When Mg3Se2Te [P-3m1] is calculated with PET-OMat-S (machine-learned potential), the volume is 22.8 Å³ per atom. We ran PBEsol on Ru4SnSi3 [R3] and found that its lowest optical phonon at the zone centre (negative if imaginary) is 135.7 cm⁻¹.